First-principles data

B3LYP-D4/C-PCM predicts that the intermediate in the aqueous oxidation of the Ge-Ge bond of Ge(GeH3)(OH)F-GeH3 (a cluster model of germanium) by HO2⁻ (3 further explicit waters, etchant at 1 mol/L, multistep oxidation; at this point: adduct) has a d(Ge–Ge) for the bond to the leaving group of 2.447 Å. r2SCAN ΔSCF on r2SCAN+rVV10 geometries predicts that a Zr atom (in C9H17N2Zr; bonded to 2 N and 5 C, and to O of the surface) of the adsorbed product of the step O-H* + ZrCp(NMe2)3 → O-Zr(C5H5)(NMe2)2* + HNMe2 on amorphous Ta2O5 with 4.7 OH groups/nm² (0.79 nm⁻² coverage) (remark: not checked against measurements; one small patch, and a learned potential made the glass; the surface is metastable, as it has a lower form; the product may have lower forms; less sure for a transition metal in a compound) has a ΔEB Zr 3d5/2 relative to ZrCp(NMe2)3 in the gas phase, Zr with 3 N and 5 C neighbours of 0.17 eV, an initial-state part of the Zr 3d5/2 shift (relative to Zr bonded to 3 N and 5 C in gaseous ZrCp(NMe2)3) of 0.90 eV and a final-state (screening) part of the Zr 3d5/2 shift (relative to Zr bonded to 3 N and 5 C in gaseous ZrCp(NMe2)3) of -0.73 eV.